Simulation summary

Calculations on the reaction Ru(tmm)(CO)3* → Ru(CO)3* + tmm* on Ru(10-15) precovered with 2.4 tmm per nm² (1.69 nm² cell, tmm: trimethylenemethane) with harmonic transition-state theory on optB88-vdW//rev-vdW-DF2 (remark: the same calculation in rev-vdW-DF2 missed its lab check on clean surfaces' barriers; a ligand is bound by another atom than usual; the barrier may be far too high, as the path may not begin at the reactant's lowest pose; may be too fast, as any rise to the separated fragments isn't counted) yield a log10 of the forward rate constant in s⁻¹ (200 °C) of 7.1, a log10 of the forward rate constant in s⁻¹ (300 °C) of 8.4 and a log10 of the forward rate constant in s⁻¹ (400 °C) of 9.3. With harmonic transition-state theory on RPBE//rev-vdW-DF2, we obtain for the reaction Ir(C2H4)2(Cp)* → Ir(C2H4)2* + (Cp)* on Ir(211) precovered with 7.7 CO per nm² (slab cell with a surface area of 1.82 nm²) (remark: the barrier may be too high, as the path starts above the reactants' lowest state; DFT didn't follow the whole path; may be too fast, as any rise to the separated fragments isn't counted; the reactant is unbound in this method, so this means little) a log10 of the forward rate constant in s⁻¹ (200 °C) of -26.5, a log10 of the forward rate constant in s⁻¹ (300 °C) of -19.7 and a log10 of the forward rate constant in s⁻¹ (400 °C) of -14.9. Calculations on the dissociation of adsorbed N₂O into adsorbed N₂ and O on N(CH₃)₂-precovered Mo(110) (4.5 N(CH₃)₂ per nm²) (slab cell with a surface area of 1.12 nm²) with harmonic transition-state theory on r2SCAN+rVV10//rev-vdW-DF2 (remark: the same calculation in rev-vdW-DF2 missed its lab check on clean surfaces' barriers; an adsorbed state may be short-lived; it may split as it lands; the barrier may be far too high, as the path may not begin at the reactant's lowest pose; the barrier may be far too high, as the top wasn't joined to the reactant; no saddle, as the path falls straight to the products) yield a log10 of the forward rate constant in s⁻¹ (200 °C) of 10.1, a log10 of the forward rate constant in s⁻¹ (300 °C) of 10.5 and a log10 of the forward rate constant in s⁻¹ (400 °C) of 10.8. With harmonic transition-state theory on rev-vdW-DF2, we obtain for the reaction Al(C2H5)3* → Al(C2H5)2* + C2H5* on Al/Cu-terminated θ-CuAl2(101) (remark: this method missed its lab check on barriers; it probably has a faster way to split; no saddle, as the path falls straight to the products) a log10 of the forward rate constant in s⁻¹ (200 °C) of 11.2, a log10 of the forward rate constant in s⁻¹ (300 °C) of 11.3, a log10 of the forward rate constant in s⁻¹ (400 °C) of 11.4, a log10 of the backward rate constant in s⁻¹ (300 °C, per site at unit coverages) of 7.7 and a log10 of the reaction probability per collision from the gas (300 °C) of 0.0. Calculations on the reaction Rh(MeCp)(chd)* → Rh(cyclo[C(CH2)CHCHCHCH])(chd)* + H* on Rh(211) precovered with 7.3 CO per nm² (1.78 nm² cell, chd: 1,3-cyclohexadiene) with harmonic transition-state theory on r2SCAN+rVV10//rev-vdW-DF2 (remark: the same calculation in rev-vdW-DF2 missed its lab check on clean surfaces' barriers; the barrier may be too high, as the path starts above the reactants' lowest state; the slab's lower magnetic state isn't used; may be too fast, as any rise to the separated fragments isn't counted) yield a log10 of the forward rate constant in s⁻¹ (200 °C) of 9.9, a log10 of the forward rate constant in s⁻¹ (300 °C) of 10.3, a log10 of the forward rate constant in s⁻¹ (400 °C) of 10.6 and a log10 of the reaction probability per collision from the gas (300 °C, if the layer doesn't block it) of 0.0.